DFT results

r2SCAN molecular dynamics predicts that the recoil ejection of SiF2 from the surface of initially bare α-quartz SiO2(0001), closed by siloxane bridges, then modified (added HF: 4.9 per nm²) (kick along the outward normal to the group SiF2 as a whole, which has 2 Si-O bonds to the surface and whose Si lies 1.34 Å below the highest atom, 1.44 nm² cell at 0 K) (remark: not checked against measurements) has an estimated outward kinetic energy of the ejected SiF₂O after a recoil of 18.75 eV of 0.84 eV.